1. initial complex formed between RhCl(CO) and PH₃ in the gas phase before the oxidative-addition step that yields RhH(PH₂)Cl(CO), S = 1: ωB97X-D3(BJ) P-H distance (bond that the reaction breaks) 1.41 Å, P-H Mayer bond order (bond that the reaction breaks) 0.96, Rh-P distance (bond that the reaction forms) 2.37 Å, Rh-P Mayer bond order (bond that the reaction forms) 0.70, Rh-H distance (bond that the reaction forms) 3.22 Å, Rh-H Mayer bond order (bond that the reaction forms) 0.00